Calculated properties

| formula | space group | method | result |
|---|---|---|---|
| trigonal ordered Cd₀.₁₂₅Zn₀.₈₇₅O | P3m1 | LDA | calculated smallest valence-to-conduction band gap at the same k-point 0.198 eV |
| orthorhombic ordered Cd₀.₇₅Hg₀.₂₅Te | Amm2 | HSE06 | calculated density 6.156 g cm⁻³; average nearest-neighbor distance ⟨dNN⟩ 2.841 angstrom |